Simulation summary

compound & system & method & remark & result \\
\hline
clean W(110) & reaction MoO2Cl2 → MoOCl2* + O* at a full inhibitor layer of 3-hexyne (bound by hexyne → C6H9* + ½ H2; 3.4 per nm²), 1.48 nm² cell, gas at 10 Pa & transition-state theory on rev-vdW-DF2//r²SCAN+rVV10 & not checked against measurements; from a constrained structure, not a true saddle; the top may be a constrained point on the way into the layer; with estimated vibrations & Arrhenius activation energy of the reaction from the adsorbed state at 400 °C 0.60 eV; log10(k/s⁻¹) from the adsorbed state at 400 °C 7.5; log10(k_−1/s⁻¹) for the reverse step at 400 °C -8.2; base-10 logarithm of the reactive sticking coefficient, 400 °C -6.2 \\
non-crystalline Al2O3 with 7.2 surface OH groups per square nanometer & reaction PH2(tBu) → C4H10P* + H* (by P-H scission, with the H going to the surface's O; PH2(tBu) = (tert-butyl)phosphine), 1.11 nm² cell, gas at 10 Pa & transition-state theory on HSE06-D3(BJ)//r²SCAN+rVV10 & r2SCAN+rVV10 missed its lab check on sticking probabilities; a lower path may exist; one patch of a glass that a learned potential made; the slab has a lower form & Arrhenius activation energy of the reaction from the adsorbed state at 250 °C 1.68 eV; log10(k/s⁻¹) from the adsorbed state at 250 °C -3.0; log10(k_−1/s⁻¹) for the reverse step at 250 °C 8.9; base-10 logarithm of the per-site forward rate in s⁻¹ at 250 °C, assuming no reverse reaction -6.8 \\
clean Mo(110) & reaction C5H7O2* + H2 → Hacac + H* at a full inhibitor layer of acetylacetone (enol) (bound by Hacac → C5H7O2* + ½ H2; 3.3 per nm²), 1.54 nm² cell, gas at 10 Pa & transition-state theory on r²SCAN+rVV10 & this method missed its lab check on layers' densities and losses & Arrhenius activation energy of the reaction from the adsorbed state at 250 °C 0.64 eV; log10(ν / s⁻¹) of the reaction out of the adsorbed state at 250 °C 9.2; log10(k/s⁻¹) from the adsorbed state at 250 °C 3.1; log10(k_−1/s⁻¹) for the reverse step at 250 °C 10.7; Arrhenius-form activation energy for release of the gaseous product from the surface at 250 °C 0.96 eV; log10(A_des / s⁻¹) for the gaseous product at 250 °C 20.3 \\
amorphous SiO2 with 4.1 OH per nm², carrying the product of O-H* + RuCpEt(CO)2 → O-Ru(C5H5)(CO)2* + C2H6 & reaction Ru(C5H5)(CO)2* + H2 → RuH(C5H5)(CO)2* + H* (with that H on an atom that held the fragment, and then RuC7H6O2 leaves to the gas), 1.45 nm² cell, gas at 10 Pa & transition-state theory on r²SCAN+rVV10 & not checked against measurements; one patch of a glass that a learned potential made; the precursor's own reaction is doubtful; the slab has a lower form & Arrhenius activation energy of the reaction from the adsorbed state at 250 °C 1.15 eV; log10(ν / s⁻¹) of the reaction out of the adsorbed state at 250 °C 12.0; log10(k/s⁻¹) from the adsorbed state at 250 °C 0.9; log10(k_−1/s⁻¹) for the reverse step at 250 °C -1.4; Arrhenius-form activation energy for release of the gaseous product from the surface at 250 °C 0.80 eV; log10(A_des / s⁻¹) for the gaseous product at 250 °C 18.5 \\
bare TiN(100) & reaction PhSH → SPh* + H* (by S-H scission, on the surface's metal atoms; PhSH = benzenethiol), 1.16 nm² cell, gas at 10 Pa & transition-state theory on rev-vdW-DF2//r²SCAN+rVV10 & this method missed its lab check on sticking probabilities; a structure isn't fully relaxed; with estimated vibrations & Arrhenius activation energy of the reaction from the adsorbed state at 250 °C 0.28 eV; log10(k/s⁻¹) from the adsorbed state at 250 °C 9.9; log10(k_−1/s⁻¹) for the reverse step at 250 °C 4.4; base-10 logarithm of the reactive sticking coefficient, 250 °C 0.0 \\
bare Cu(111) & reaction RuCp2 → C10H9Ru* + H* (by C-H scission; RuCp2 = bis(cyclopentadienyl)ruthenium) at a full inhibitor layer of aniline (bound by aniline → C6H6N* + ½ H2; 5.4 per nm²), 1.48 nm² cell, gas at 10 Pa & transition-state theory on r²SCAN+rVV10 & not checked against measurements; a surface atom is drawn up, over an unknown barrier; from a constrained structure, not a true saddle; with estimated vibrations & Arrhenius activation energy of the reaction from the adsorbed state at 250 °C 3.34 eV; log10(ν / s⁻¹) of the reaction out of the adsorbed state at 250 °C 12.7; log10(k/s⁻¹) from the adsorbed state at 250 °C -19.4; base-10 logarithm of the reactive sticking coefficient, 250 °C -32.4 \\
buckled-dimer p(2×2) phase of the clean (100) face of germanium & reaction SiHCl3 → SiHCl2* + Cl*, 1.28 nm² cell, gas at 10 Pa & transition-state theory on HSE06-D3(BJ)//r²SCAN+rVV10 & r2SCAN+rVV10 missed its lab check on sticking probabilities; a lower path may exist & Arrhenius activation energy of the reaction from the adsorbed state at 250 °C 0.49 eV; log10(k/s⁻¹) from the adsorbed state at 250 °C 7.4; log10(k_−1/s⁻¹) for the reverse step at 250 °C -3.9; base-10 logarithm of the per-site forward rate in s⁻¹ at 250 °C, assuming no reverse reaction 1.3 \\
non-crystalline HfO2 with 6.7 surface OH groups per square nanometer & reaction O-H* + Hf(OtBu)4 → O-Hf(OtBu)3* + tBuOH (Hf(OtBu)4 = tetrakis(tert-butoxo)hafnium) at a full inhibitor layer of butanethiol (bound by BuSH + OH* → C4H9S* + H2O; 3.3 per nm²), 1.19 nm² cell, gas at 10 Pa & transition-state theory on HSE06-D3(BJ)//r²SCAN+rVV10 & not checked against measurements; a surface atom is drawn up, over an unknown barrier; an unconfirmed saddle; crowded by its periodic images; one patch of a glass that a learned potential made; with estimated vibrations & Arrhenius activation energy of the reaction from the adsorbed state at 250 °C 1.55 eV; log10(k/s⁻¹) from the adsorbed state at 250 °C -5.3 \\
clean (001) surface of C54-type TiSi2 & reaction HfI4 → HfI3* + I*, 1.57 nm² cell, gas at 10 Pa & transition-state theory on r²SCAN+rVV10 & this method missed its lab check on sticking probabilities; other bonds change too; the saddle may be that of another motion; the slab has a lower form & Arrhenius activation energy of the reaction from the adsorbed state at 250 °C 0.57 eV; log10(ν / s⁻¹) of the reaction out of the adsorbed state at 250 °C 12.9; log10(k/s⁻¹) from the adsorbed state at 250 °C 7.4; log10(k_−1/s⁻¹) for the reverse step at 250 °C 9.5; base-10 logarithm of the per-site forward rate in s⁻¹ at 250 °C, assuming no reverse reaction 3.9 \\
a-Si3N4 with 4.3 NH2/nm² and 4.3 NH/nm² & reaction N-H* + SiH3(NiPr2) → N-SiH3* + HNiPr2 (SiH3(NiPr2) = (diisopropylamino)silane), 1.16 nm² cell, gas at 10 Pa & transition-state theory on r²SCAN+rVV10 & this method missed its lab check on sticking probabilities; a lower path may exist; its edge-sharing tetrahedra may be unusually reactive; one patch of a glass that a learned potential made; the slab has a lower form & Arrhenius activation energy of the reaction from the adsorbed state at 250 °C 1.10 eV; log10(ν / s⁻¹) of the reaction out of the adsorbed state at 250 °C 11.4; log10(k/s⁻¹) from the adsorbed state at 250 °C 0.8; log10(k_−1/s⁻¹) for the reverse step at 250 °C -1.8; base-10 logarithm of the reactive sticking coefficient, 250 °C -11.4 \\
clean Ru(0001) & reaction Ru(EtCp)(NC4H4) → C11H12NRu* + H* (by C-H scission; Ru(EtCp)(NC4H4) = (ethylcyclopentadienyl)(pyrrolyl)ruthenium) at a full inhibitor layer of butanethiol (bound by BuSH → C4H9S* + ½ H2; 5.7 per nm²), 1.57 nm² cell, gas at 10 Pa & transition-state theory on rev-vdW-DF2//r²SCAN+rVV10 & not checked against measurements; from a constrained structure, not a true saddle; the inhibitors move aside, over an unknown barrier; with estimated vibrations & Arrhenius activation energy of the reaction from the adsorbed state at 250 °C 5.53 eV; log10(k/s⁻¹) from the adsorbed state at 250 °C -40.7; base-10 logarithm of the reactive sticking coefficient, 250 °C -55.5 \\